Simulation summary

| Compound | Symmetry | Case | Theory | Result |
|---|---|---|---|---|
| WRuNi2 | I-4m2 | - | PBEsol | lowest zone-center optical phonon frequency (negative if imaginary) 150.6 cm⁻¹; phonon-induced electrical resistivity parallel to the basal plane at 300 K 22.87 μΩ-cm; phonon-induced electrical resistivity in the c direction at 300 K 16.69 μΩ-cm; e-ph coupling constant 0.325; average distance an electron travels between collisions at 300 K 5.735 nm |
| Ag2CuIn | I4/mmm | - | PET-OMat-S (machine-learned potential) | lowest zone-center optical phonon frequency (negative if imaginary) 67.41 cm⁻¹ |
| Ga3Al2Bi3Sb2 | C2 | (001) biaxial strain, ε = +2.4% | PBEsol | lowest zone-center optical phonon frequency (negative if imaginary) 50.06 cm⁻¹ |
| Ba3Sc2WO9 | P-3m1 | - | PBEsol | lowest zone-center optical phonon frequency (negative if imaginary) 93.03 cm⁻¹; average high-frequency dielectric constant 5.043; mean phonon thermal conductivity κph at a temperature of 300 K 4.257 W/mK; basal-plane (⊥ c) lattice thermal conductivity at T = 300 K 4.262 W/mK; lattice thermal conductivity in the c direction at 300 K 4.246 W/mK; average lattice thermal conductivity of the isotopically pure crystal at 300 K 4.266 W/mK |
| V2IrC | R3m | +1% [11-20] uniaxial strain, lateral dimensions fixed | PBEsol | lowest zone-center optical phonon frequency (negative if imaginary) 113.0 cm⁻¹ |
| Y3AgAl3Si2 | P-62m | - | PET-OMat-S (machine-learned potential) | lowest zone-center optical phonon frequency (negative if imaginary) 100.0 cm⁻¹ |
| Ba2AuP | Fm-3m | - | r2SCAN | lowest zone-center optical phonon frequency (negative if imaginary) 63.48 cm⁻¹; mean phonon thermal conductivity κph at a temperature of 300 K 1.293 W/mK; average lattice thermal conductivity of the isotopically pure crystal at 300 K 1.295 W/mK |
| ordered Sn0.5Ge0.5 | P-3m1 | - | MACE-MPA-0 (machine-learned potential) | lowest zone-center optical phonon frequency (negative if imaginary) 46.79 cm⁻¹ |